First-principles data

compound, symmetry, functional, result, expt.
SrPdIO₆, C2, DFT-r2SCAN, "Pd 4d PDOS per atom integrated over occupied states 8.1; palladium 4d band centre (filled states only, valence band top at zero) -3.36 eV; I 5p PDOS per atom integrated over occupied states 1.4; iodine 5p band centre (filled states only, valence band top at zero) -7.45 eV; O 2p PDOS per atom integrated over occupied states 4.9; oxygen 2p band centre (filled states only, valence band top at zero) -3.80 eV", -
Ca3Pt4Ga4, I-43m, DFT-r2SCAN, ωp 2.74 eV; Fermi-surface rms average of vF 4.61 ×10⁵ m/s; ρλ 31.8 ×10⁻¹⁶ Ω m², -
BaLaFeO₄, I4mm, r²SCAN+U, formation energy -2.85 eV per atom, -
Sc3Au2In3, P-62m, DFT-r2SCAN, shear modulus 43.5 GPa; Young's modulus (Y) 113 GPa; ν 0.29; density 8.60 g/cm^3; inverse volume compressibility 89.3 GPa; Ranganathan–Ostoja-Starzewski anisotropy index 0.47, -
YAl3C3, P63/mmc, r²SCAN with spin–orbit coupling, valence-band spin splitting 0.00 meV; valence-band spin-splitting constant 0.00 eV Å; spin-orbit-induced spin splitting in the conduction band 0.00 meV; coefficient α of the linear-in-k spin splitting in the conduction band 0.00 eV Å, -
Ti₂MnPdSb₂, R3m, DFT-r2SCAN, shear modulus 51.4 GPa; Young's modulus (Y) 132 GPa; ν 0.28; density 7.21 g/cm^3; inverse volume compressibility 100 GPa; Ranganathan–Ostoja-Starzewski anisotropy index 0.17, -
CrB, Pnma, DFT-r2SCAN, magnitude of CQ(B) 0.121 MHz; B NQR frequency ν_NQR (highest line) 0.064 MHz, -
Bi₃O₃(AsO₄), R3m, DFT-r2SCAN, formation energy -1.32 eV per atom, -
Sb₂O₃, C2/m, r²SCAN+rVV10 shifted to the HSE06 gap, long-wavelength refractive index 2.23; ε_inf 4.97; real refractive index (589 nm) 2.39; birefringence in the long-wavelength limit 0.368; birefringence at 589 nm 0.563; Abbe number Vd 8.4, "Sb2O3 (valentinite): refractive index 2.35 (at 589 nm, orthorhombic); Sb2O3 (valentinite, Pccn): size of the birefringence 0.17 (single crystal)"
Sc₃Rh, Pnma, DFT-r2SCAN, PDOS(EF) of scandium 3d orbitals per eV per atom of Sc 0.82; PDOS(EF) of rhodium 4d orbitals per eV per atom of Rh 0.20, -
La₂Mg₁₆Sn, R3m, DFT-r2SCAN, stiffness coefficient c11 83.9 GPa; stiffness coefficient c12 21.0 GPa; stiffness coefficient c13 15.7 GPa; stiffness coefficient c33 95.2 GPa; stiffness coefficient c44 32.3 GPa; stiffness coefficient c14 -1.0 GPa, -
XeF4, P21/c, r²SCAN+rVV10, mean Bader effective charge QB of Xe 2.34 e; mean Bader effective charge QB of F -0.58 e, -
BaMgIn, P4/nmm, DFT-r2SCAN, mean Bader atomic volume of barium 34.4 Å3; mean Bader atomic volume of magnesium 11.2 Å3; mean Bader atomic volume of indium 57.9 Å3, -
CuInBr₄, P-42c, r²SCAN+rVV10, cell volume per atom 29.6 Å³ per atom, -
Ca2GaIrO6, C2/m, DFT-r2SCAN, splitting between the top valence band and the next same-spin band 0.15 eV, -
Pd₄Au₃, Immm, DFT-r2SCAN, "ħω_p (intraband, unscreened) 5.60 eV; minimum unscreened plasma energy over polarizations 4.91 eV; −ε1/ε2 at 633 nm 0.56; absorptance averaged over the solar spectrum in the opaque limit 32 %; daylight transmission at 10 nm thickness 28 %; mean interband ε″ (800–2500 nm) 38", -